formula & symmetry & case & functional & enthalpy relative to the I41/a structure [meV/atom] \\
\hline
HfSnO4 & Cmmm & at 8 GPa & SevenNet-l3i5 (machine-learned potential) & -25.80 \\